DFT results

At the r²SCAN level, Ca2Mg6Sn3 in P-62m, No. 189 shows a formation energy of -0.32 eV atom⁻¹.
According to r²SCAN+rVV10, As3BiSe6 in P2_1/m, No. 11 has a theoretical bandgap energy of 0.69 eV.
At the r²SCAN+rVV10 level, As2Cs2GaLi in Ibam, No. 72 shows a conduction-band effective mass of 0.62 m_0.
At the r²SCAN level, BiGaO3 in P2_1/c, No. 14 shows an Eg (r2SCAN, no SOC) of 3.57 eV.
According to r²SCAN, Mg6PdO8 in Fm-3m has a shear modulus of 107 GPa, a Young's modulus (Y) of 258 GPa, a transverse contraction ratio of 0.21, a mass per unit volume of 4.22 g/cm³, an inverse volume compressibility of 147 GPa and a universal elastic anisotropy index of 0.04.
According to r²SCAN, Au5InPd6 in Cmmm, No. 65 has a mean Bader effective charge QB of Pd of -0.02 e, a mean Bader effective charge QB of Au of -0.16 e and a mean Bader effective charge QB of In of 0.92 e.
At the r²SCAN level, RhPTe in Pbca shows an electron effective mass mn* (density of states) of 1.6 m_0, a conduction band effective density of states Nc at 300 K of 5.2e+19 per cm³, an energy offset of the second conduction band from the first of 0.08 eV, a hole effective mass of 0.48 m_0, a density of states effective mass of holes of 1.2 m_0 and a Nv at 300 K of 3.3e+19 per cm³.
Measurements on O2Ti (anatase, I41/amd) find an electron mass of 1 m_e (single crystal). According to r²SCAN, O2Ti in P3_121, No. 152 has a conduction-band effective mass of 1.70 m_0.
At the r²SCAN level, Al10Fe2Y in Cmcm, No. 63 shows an yttrium 4d density of states at the Fermi energy per eV per yttrium atom of 0.34, an iron 3d density of states at the Fermi energy per eV per iron atom of 0.68 and an aluminum 3p density of states at the Fermi energy per eV per aluminum atom of 0.14.
At the r²SCAN+rVV10 level, Ca2InLaTe4 in P2/m, No. 10 shows a formation energy of -1.53 eV atom⁻¹.
According to r²SCAN, Cu4Ni15Ta in P4/mmm, No. 123 has a Ta atomic magnetic moment μ(Ta) of -0.05 Bohr magnetons.
According to r²SCAN+U, FeIrO6Pd in P-31c, No. 163 has a mean Bader effective charge QB of Fe of 1.95 e, a mean Bader effective charge QB of Pd of 1.48 e, a mean Bader effective charge QB of Ir of 2.10 e and a mean Bader effective charge QB of O of -0.92 e.
At the r²SCAN level, B6C3ScTh2 in P6/mmm, No. 191 shows a thorium 6d density of states at the Fermi energy per eV per thorium atom of 0.17, a thorium 5f density of states at the Fermi energy per eV per thorium atom of 0.26, a scandium 3d density of states at the Fermi energy per eV per scandium atom of 0.49, a boron 2p density of states at the Fermi energy per eV per boron atom of 0.10 and a carbon 2p density of states at the Fermi energy per eV per carbon atom of 0.19.
At the r²SCAN level, Cu3Ge4IrY2 in P-4m2, No. 115 shows a product of resistivity and electron mean free path along the least favourable axis of 19.5 ×10⁻¹⁶ Ω m².
At the r²SCAN level, CMg2Ni6 in Fm-3m, No. 225 shows a CIELAB lightness L* of 77, an a* (CIELAB colour) of 4, a CIELAB yellow-blue coordinate b* of 6 and a chroma in the CIE L*a*b* colour space of 7.
At the r²SCAN+rVV10 level, Bi3GaIn4 in C2/m, No. 12 shows a N(EF) of 0.43 per eV per atom.
According to r²SCAN, BiCaGaO5 in C2/c, No. 15 has a bismuth 6s occupation number per atom of 1.0, a Bi 6s-band center vs. VBM (occupied states) of -8.49 eV, a bismuth 6p occupation number per atom of 1.1, a Bi 6p-band center vs. VBM (occupied states) of -3.75 eV, a gallium 4s occupation number per atom of 0.5 and a Ga 4s-band center vs. VBM (occupied states) of -5.42 eV.
According to r²SCAN, GaNPtSr2 in P2_1/m, No. 11 has a bare intraband plasma frequency ħω_p of 2.93 eV, a lowest unscreened intraband plasma energy over electric-field directions of 1.79 eV, a lowest plasmon frequency of 10.80 eV, a solar absorptance αs (opaque) of 55 %, a fraction of daylight transmitted by a 10-nm-thick film of 66 % and a bandwidth of hyperbolic dispersion of 0.54 eV.
At the r²SCAN level, Mn3RuS6 in R-3, No. 148 shows a shortest Mn–S distance of 2.39 Å and a shortest Ru–S distance of 2.39 Å.
According to r²SCAN, IrNi4W in F-43m, No. 216 has a DOS at EF with SOC of 0.81 per eV per atom and a SOC-corrected cohesive energy of 5.45 eV atom⁻¹.
At the r²SCAN level, Al4AuCa2Pt3 in P-4m2, No. 115 shows a free-carrier plasma frequency of 4.93 eV, a root mean square (RMS) electron velocity on the Fermi surface of 6.09 ×10⁵ m/s, an electrical resistivity times electron MFP of 13.1 ×10⁻¹⁶ Ω m², a min. plasma freq. of 3.74 eV, a maximum Drude plasma frequency of 5.42 eV and a best-axis ρλ of 10.6 ×10⁻¹⁶ Ω m².
At the r²SCAN level, Na6Po2O in P-3m1 shows an average volume per atom of 24.7 Å³/atom.
According to r²SCAN, MgMoPt2 in P4/mmm, No. 123 has an interband imaginary permittivity ε″ at 0.5 eV of 43, an interband imaginary permittivity ε″ at 0.75 eV of 40, an interband imaginary permittivity ε″ at 1 eV of 42, an interband imaginary permittivity ε″ at 1.25 eV of 44, an interband imaginary permittivity ε″ at 1.5 eV of 37 and an interband imaginary permittivity ε″ at 2 eV of 24.
According to r²SCAN, K2O8PrRbV2 in P-3m1, No. 164 has a valence-band separation Ev1 − Ev2 of 0.00 eV.
At the r²SCAN+rVV10 level, cinnabar HgTe shows a mean Bader effective charge QB of Hg of 0.16 e and a mean Bader effective charge QB of Te of -0.16 e.
According to r²SCAN, AgSn5 in Cmmm, No. 65 has an interband imaginary permittivity ε″ at 0.5 eV of 132, an interband imaginary permittivity ε″ at 0.75 eV of 74, an interband imaginary permittivity ε″ at 1 eV of 58, an interband imaginary permittivity ε″ at 1.25 eV of 51, an interband imaginary permittivity ε″ at 1.5 eV of 48 and an interband imaginary permittivity ε″ at 2 eV of 26.
According to r²SCAN, Al6LaZn2 in P4/mmm, No. 123 has a free-carrier plasma frequency of 5.77 eV, a root mean square (RMS) electron velocity on the Fermi surface of 6.56 ×10⁵ m/s, an electrical resistivity times electron MFP of 11.0 ×10⁻¹⁶ Ω m², a min. plasma freq. of 4.19 eV, a maximum Drude plasma frequency of 6.41 eV and a best-axis ρλ of 9.15 ×10⁻¹⁶ Ω m².
At the r²SCAN+U level, NaO8S2V in R-3, No. 148 shows a net spin moment of 0.17 Bohr magnetons per atom.
In experiments on Fe7Th2 (Ce2Ni7 type, P63/mmc), the saturation moment per atom is 1.07 μB (0 K). At the r²SCAN level, rhombohedral Fe7Th2 in R-3m, No. 166 shows a saturation magnetisation μ_0M_s of 1.26 T and a spin polarization P at the Fermi energy of -43 %.
According to r²SCAN+rVV10, Yb2SI2 in R-3m has an effective mass of conduction electrons within the a–b plane of 0.37 m_0 and an effective mass of electrons along the crystallographic c axis of 6.9 m_0.
According to r²SCAN+rVV10, BeSb2Sn in I-42d, No. 122 has a hole eff. mass (ab plane) of 0.23 m_0 and a hole eff. mass (c direction) of 0.27 m_0.
According to r²SCAN, Co2HoSi2 in I4/mmm, No. 139 has a formation energy of -0.78 eV atom⁻¹.